Task: estimate the DD-PBE0 on HSE06 geometries result for the vacancy-H pair (Va_Ga–H_i) in zinc-blende gallium monoarsenide (charge 0, spin 1, about Cs symmetry, nucleus: As with 4 Ga at 2.45 to 2.47 Å, 4.06 Å from the atom with the most spin, mean of 2 alike) (remark: the ground state is unsure; the isotropic part lacks core polarization).
Answer: Fermi contact hyperfine constant of ⁷⁵As 5.60 MHz and axial component T of the As-75 hyperfine tensor (A∥ = a_iso + 2T) 9.24 MHz